First-principles data

r2SCAN+rVV10 run on Sn(NMe2)4 adsorbed on fluorinated monoclinic HfO2(-111), with 18.3 F per nm², non-dissociative adsorption, θ = 0.76 nm⁻² (remark: not checked against measurements; the surface is metastable, as it has a lower form; a bond of the surface opens) finished: adsorption energy (negative if bound) = -2.39 eV
HSE06-D3//r2SCAN+rVV10 run on Mo(NMe2)4 adsorbed on amorphous Si3N4 with 4.3 NH2 and 4.3 NH per nm², non-dissociative adsorption, θ = 0.86 nm⁻² (remark: not checked against measurements; partly dissociated, with a bond stretched by over 18%; one small patch, and a learned potential made the glass; the surface is metastable, as it has a lower form; a bond of the surface opens) finished: adsorption energy (negative if bound) = -1.24 eV
r2SCAN+rVV10 run on pyridine adsorbed on amorphous SiO2 with 4.1 OH per nm², non-dissociative adsorption, θ = 0.69 nm⁻² (remark: this method missed its lab check; one small patch, and a learned potential made the glass; the surface is metastable, as it has a lower form) finished: adsorption energy (negative if bound) = -1.17 eV
rev-vdW-DF2 run on CO adsorbate on Mo(321) (remark: this method missed its lab check) finished: adsorption energy (negative if bound) = -2.23 eV, formation energy (against CH4(g), H2O(g) and H2(g)) = 0.52 eV
rev-vdW-DF2//r2SCAN+rVV10 run on HF adsorbed on the clean InAs(110) surface, non-dissociative adsorption, θ = 0.64 nm⁻² (remark: the same calculation in r2SCAN+rVV10 missed its lab check) finished: adsorption energy (negative if bound) = -0.47 eV
rev-vdW-DF2//r2SCAN+rVV10 run on NF3 adsorbed on amorphous Al2O3 with 7.2 OH per nm², coverage 0.90 per nm², intact (remark: not checked against measurements; one small patch, and a learned potential made the glass; the surface is metastable, as it has a lower form) finished: adsorption energy (negative if bound) = -0.27 eV
optB88-vdW//rev-vdW-DF2 run on Ru(PF3)5(ads) on I-precovered Ru(0001) with an I areal density of 2.5 × 10^14 cm⁻², in-plane cell area 1.59 nm² (remark: the same calculation in rev-vdW-DF2 missed its lab check on clean surfaces; the layer has a lower arrangement that the search missed; the search may have missed a lower arrangement of the layer) finished: adsorption energy (negative if bound) = -0.97 eV, change in adsorption energy from the clean surface (positive if weaker) = -0.23 eV
RPBE-D3//r2SCAN+rVV10 run on CH2F2 on an initially clean TiO2(101) surface, anatase polymorph, non-dissociative adsorption, θ = 0.86 nm⁻² (remark: not checked against measurements) finished: adsorption energy (negative if bound) = -0.36 eV
r2SCAN+rVV10 run on TaCl5 adsorbed on Si(100)-(2×1), with one Cl on each dimer atom, coverage 0.85 per nm², intact (remark: not checked against measurements) finished: adsorption energy (negative if bound) = -0.39 eV
r2SCAN+rVV10 run on ethyl thiol on an unpassivated tungsten (110) surface, non-dissociative adsorption, θ = 0.88 nm⁻² (remark: this method missed its lab check; at best metastable, as a reacted form is lower in r2SCAN+rVV10) finished: adsorption energy (negative if bound) = -2.02 eV
r2SCAN+rVV10//rev-vdW-DF2 run on CH3N(CH3)CH2C(CH3)O adsorbed on Ni/Si-terminated NiSi(010) (axes b < a < c) (remark: the same calculation in rev-vdW-DF2 missed its lab check) finished: adsorption energy (negative if bound) = -3.40 eV, formation energy (against CH4(g), H2O(g), NH3(g) and H2(g)) = 2.71 eV
rev-vdW-DF2//r2SCAN+rVV10 run on atomic O adsorbed on GaAs(100)-(2×2), ending in As-S pairs, adsorbate surface density 0.78 × 10¹⁸ m⁻² (remark: not checked against measurements; a bond of the surface opens) finished: adsorption energy (negative if bound) = -5.14 eV, adsorption energy (against half a free O2 molecule) = -2.06 eV
optB88-vdW//rev-vdW-DF2 run on HN(CH3)2 adsorbate on Rh(111) (remark: the same calculation in rev-vdW-DF2 missed its lab check) finished: adsorption energy (negative if bound) = -1.45 eV, formation energy (against CH4(g), NH3(g) and H2(g)) = 0.43 eV
rev-vdW-DF2 run on Zn(C2H5)(acac)(ads) on Ni(111), acac: acetylacetonate (remark: this method missed its lab check; some starts fell apart, so it may be short-lived) finished: adsorption energy (negative if bound) = -1.96 eV, formation energy (against Zn(s), CH4(g), H2O(g) and H2(g)) = 5.00 eV
rev-vdW-DF2 run on HCN adsorbed on Co/Si-terminated CoSi2(110) (remark: this method missed its lab check) finished: adsorption energy (negative if bound) = -1.46 eV, formation energy (against CH4(g), NH3(g) and H2(g)) = 1.75 eV
RPBE//rev-vdW-DF2 run on WCl4* on Si-terminated tetragonal WSi2(112) precovered with 14.5 Si*/nm², in-plane cell area 1.24 nm² (remark: the same calculation in rev-vdW-DF2 missed its lab check on clean surfaces; the surface itself rearranges; an adsorbed state may be short-lived; the search may have missed a lower arrangement of the layer) finished: adsorption energy (negative if bound) = -1.57 eV